First-principles data

compound, symmetry, method, result
LaIn2NC2, No. 164, WC, DOS within ~0.2 eV of EF 0.813 states/eV per atom; Hill-averaged shear modulus GH 46.55 GPa; aggregate Young's modulus Y (VRH) 124.0 GPa; stiffness matrix element C11 200.8 GPa; stiffness matrix element C12 85.42 GPa; stiffness matrix element C13 88.56 GPa
L12 NbZn3, -, r²SCAN, DOS within ~0.2 eV of EF 0.330 states/eV per atom; Fermi-surface average of vF 5.687 10⁵ m/s